Calculated properties

MoOCl4 adsorbed on hydroxylated monoclinic ZrO2(-111), with 4.5 bridging OH per nm² (coverage 0.75 per nm², intact) was studied in r²SCAN+rVV10 (remark: not checked against measurements; a bond of the surface opens), where its adsorption energy (negative if bound) equals -2.44 eV.
Within r²SCAN+rVV10, ethylenediamine adsorbed on bare Cu(111) (coverage 1.14 per nm², intact) (remark: this method missed its lab check) is found to have an adsorption energy (negative if bound) of -1.44 eV.
H₂(ads) on CO-precovered Ru(0001) with a CO areal density of 9.8 × 10^14 cm⁻² (1.02 nm² cell) was studied in RPBE//rev-vdW-DF2 (remark: the same calculation in rev-vdW-DF2 missed its lab check on clean surfaces), where its adsorption energy E_ads (negative = bound) equals 0.03 eV.
adsorbed Cl atom on the bare (100) surface of TiC (coverage 0.82 per nm²) was studied in vdW-DF2 (remark: the same calculation in r2SCAN+rVV10 missed its lab check), where its adsorption energy (negative if bound) equals -2.64 eV and its E_ads (vs. ½ Cl₂) equals -1.50 eV.
Within r²SCAN+rVV10, MeOH adsorbed on fluorinated bixbyite Y2O3(111), with 3.1 bridging F per nm² (coverage 0.52 per nm², intact) (remark: not checked against measurements) is found to have an adsorption energy (negative if bound) of -1.18 eV.
adsorbed NH₃ on clean Pnma NiSi(010), with b the shortest cell edge (coverage 0.89 per nm², intact) was studied in RPA@PBEsol//r²SCAN+rVV10 (remark: not checked against measurements; the thin slab distorts; the surface is metastable, as it has a lower form), where its adsorption energy (negative if bound) equals -1.10 eV.
Within optB88-vdW//rev-vdW-DF2, CH₃NH₂* on Co/Si-terminated CoSi₂(110) (remark: the same calculation in rev-vdW-DF2 missed its lab check) is found to have an adsorption energy E_ads (negative = bound) of -1.24 eV and a formation energy referenced to gas-phase CH₄, NH₃ and H₂ of -0.21 eV.
EtCOOH adsorbed on a free monolayer of MoS2 (coverage 0.72 per nm², intact) was studied in RPBE-D3//r²SCAN+rVV10 (remark: not checked against measurements), where its adsorption energy (negative if bound) equals -0.39 eV.